Computed values

Crystal  Case  Theory  Remark  Result
Si(100)-(2×1) surface with every surface dimer terminated by one Cl per atom  etch step (*Ge)(*Si)SiCl2 + Cl(g) → (*Si)SiCl3 + *Ge• (Cl• breaking the Si-Ge back bond, from the Si side; once the site has reacted with 1 Cl2; Ge in place of one of the site's Si neighbours), 1.18 nm² slab cell  HSE06-D3(BJ)//r2SCAN+rVV10  this method missed its lab check on barriers; includes the strain of a crowded layer; semilocal DFT tends to lower or remove radicals' barriers  activation barrier (from the adsorbed state) 0.13 eV; reverse barrier 2.38 eV
α-cristobalite SiO2(101) with 4.9 single silanols per nm²  reaction Sn-O-H* + HfCl4 → Sn-O-HfCl3* + HCl (next cycle's ligand exchange; following O-H* + SnCl4 → O-SnCl3* + HCl and then O-SnCl3* + H2O → O-SnCl2(OH)* + HCl and then O-SnCl2(OH)* + H2O → O-SnCl(OH)2* + HCl and then O-SnCl(OH)2* + H2O → O-Sn(OH)3* + HCl; the grafted Sn is bonded to one O and one OH of the surface), 1.63 nm² cell  ωB97M-V//r2SCAN+rVV10  r2SCAN+rVV10 missed its lab check on barriers; a lower path may exist  activation barrier (from the adsorbed state) 1.04 eV; transition-state energy (relative to the separated reactants) -0.84 eV; reverse barrier (from the adsorbed products) 0.04 eV; overall barrier (largest rise from any state to a later one, desorption included) 1.44 eV